First-principles data

Within vdW-DF2, atomic O adsorbed on clean Ni(100) (areal density of adsorbates: 1.04 nm⁻²) is found to have a shortest bond from adsorbate O to surface Ni of 1.99 Å.